According to LAK, Co2AuSi2 (space group P4/mbm) (remark: doubtful: it includes the strain energy of another functional's geometry) has an E_form of 0.0 eV/atom. According to SevenNet-0 (machine-learned potential), Sc2S2O6ClF (space group Pm) has an E_form of -2.2 eV/atom. According to DFT (LDA), Ba2SrTeS2 (space group Cm) (remark: doubtful: it includes the strain energy of another functional's geometry) has an E_form of -2.2 eV/atom. According to r2SCAN+D3(BJ), La4AsPI4 (space group C2/m) has an E_form of -2.0 eV/atom. According to DFT (PBEsol), Mn2Fe4Al3In3 (space group I4/mmm) has an E_form of 0.1 eV/atom. According to PET-MAD-S 1.6 (machine-learned potential), Hf2TiSeS5 (space group P1) (remark: doubtful: it includes the strain energy of another functional's geometry) has an E_form of -1.7 eV/atom. At the DFT (r2SCAN) level, BaRh2AsP (space group I4mm) shows an E_form of -1.0 eV/atom. According to MS0, AgCu2AsTe4 (space group I-42m) (remark: doubtful: it includes the strain energy of another functional's geometry) has an E_form of 0.0 eV/atom.